triclinic HfGe₃Si₄O₁₆ (space group P1, no. 1) was studied in DFT (PBE) (remark: doubtful: it includes the strain energy of another functional's geometry), where its energy of mixing ΔE_mix (reference states: HfSiO₄ and GeSiO₄, both in space group P21) equals 7.293 meV/atom.